First-principles data

Q: What does PBEsol give for orthorhombic RbSr2TaO5 (Immm)?
A: The calculated minimum vertical band gap is 3.477 eV.

Q: What does HSE06+D3(BJ) give for triclinic TiMo3Se7Te (P1)?
A: The density of states within about 0.4 eV of the Fermi energy is 0.191 states/eV per atom.

Q: What does r²SCAN give for Pd10ZnCuBi2 (I4/mmm)?
A: The ρ is 11.23 g/cm³, the average nearest-neighbor distance is 2.738 Å, the a is 5.547 Å, the cell length c is 15.49 Å, the Zn–neighbour distance averaged over the 12 closest atoms is 2.749 Å and the Cu–neighbour distance averaged over the 12 closest atoms is 2.745 Å.

Q: What does r²SCAN give for K5LiSb2 (R-3m)?
A: The conduction-band effective mass is 0.18 m_0.

Task: estimate the r2SCAN+SOC result for neutral Pt on the Ir site (site 3 of 3) in orthorhombic Mo2Ir5Pt (Amm2) (32 atoms per supercell).
Answer: density of states within about 0.4 eV of the Fermi energy 0.753 states/eV per atom

Q: What does BEEF-vdW give for a (11-20)-oriented rhombohedral InAl2B2As5 surface (R3m) (slab thickness = 5.7 Å)?
A: The IP is 4.69 eV.

Q: What does HSE06 give for the (001) surface of SrYO (C2/m) (7.8 Å film)?
A: The density of states within about 0.2 eV of the Fermi energy is 0.544 states/eV per atom.

Task: estimate the rSCAN result for LiZrCu2Au2 (Imm2) (remark: doubtful: it includes the strain energy of another functional's geometry).
Answer: formation energy -0.24 eV/atom

Q: What does r²SCAN give for a neutral vacant O site (site 3 of 3) in monoclinic Cr2Si2O7 (C2/m) (33 atoms per supercell) (remark: not the ground state)?
A: The net μ_spin per cell is 18 μB and the maximum site-projected spin moment is 2.777 μB.

Task: estimate the HISS result for tetragonal CrIr2Rh (I4/mmm).
Answer: density of states within about 0.4 eV of the Fermi energy 0.657 states/eV per atom, spin polarization near EF 20.61 % and maximum site-projected spin moment 3.378 μB

Q: What does vdW-DF2 give for a neutral vacant Mn site (site 4 of 5) in trigonal TiMn3 (P3m1) (36 atoms per supercell)?
A: The density of states within about 0.4 eV of the Fermi energy is 1.384 states/eV per atom, the spin polarization near EF is 0.86 %, the net μ_spin per cell is 6.213 μB and the maximum site-projected spin moment is 2.445 μB.

Q: What does r²SCAN give for Cs2PdH2 (I4/mmm)?
A: The Hill shear modulus is 4.82 GPa, the Young's modulus (Voigt–Reuss–Hill average) is 12.97 GPa, the C11 is 25.23 GPa, the C12 is 12.01 GPa, the C13 is 5.04 GPa and the C33 is 31.27 GPa.

Task: estimate the r²SCAN result for the (10-10) surface of CoAgAl2 (P-3m1) (9.8 Å film).
Answer: E_vac − EF 4.31 eV

Q: What does SG4 give for a neutral vacant Ag site in rhombohedral Ag2TcI6 (R-3) (36-atom supercell, elemental reference states) (remark: doubtful: it includes the strain energy of another functional's geometry)?
A: The formation energy E_f is 0.42 eV.

Q: What does SOGGA give for I substituting for Se (site 2 of 3) in Y3CuSiSe7 (P63) (1 in 14) (remark: doubtful)?
A: The net μ_spin per cell is 0.373 μB and the maximum site-projected spin moment is 0.069 μB.

Q: What does r²SCAN give for tetragonal TlInAl2Po4 (I422) (remark: doubtful: the gap is so narrow that the bands may be inverted)?
A: The hole conductivity effective mass (directional harmonic mean) is 0.395 m_0.

Q: What does PET-MAD-S 1.6 (machine-learned potential) give for a (110)-oriented tetragonal ScHfCu surface (I4mm) (slab thickness = 4.4 Å)?
A: The surface energy σ is 1.52 J/m².

Task: estimate the rigid-ion Morse (force field) result for BaMgZr2O6 (I-42m).
Answer: atomic volume 13.6 Å3/atom

Q: What does rMS-RPBEl give for a Ge dopant on a Si site in tetragonal V2WSi2 (P4/mbm) (site fraction 1/12)?
A: The density of states within about 0.4 eV of the Fermi energy is 0.733 states/eV per atom.

Q: What does PBEsol give for orthorhombic Fe4OF7 (Imm2)?
A: The a is 5.760 Å, the lattice parameter b is 6.998 Å and the cell length c is 6.799 Å.

Q: What does MS-B86bl give for a (110)-oriented orthorhombic V2Pd3 surface (Cmcm) (slab thickness = 8.9 Å)?
A: The density of states within about 0.2 eV of the Fermi energy is 1.024 states/eV per atom.

Task: estimate the r²SCAN result for a neutral Hf vacancy (site 2 of 4) in Hf7C3 (R-3m) (30-atom cell).
Answer: density of states within about 0.4 eV of the Fermi energy 0.611 states/eV per atom

Task: estimate the PBEsol result for tetragonal Sr2PdAg (P4/mmm).
Answer: lowest zone-center optical phonon frequency (negative if imaginary) 64.62 cm⁻¹

Q: What does PET-OMat-S (machine-learned potential) give for a (10-10)-oriented hexagonal MgAu2Ga surface (P63/mmc) (slab thickness = 11.4 Å)?
A: The surface energy σ is 1.06 J/m².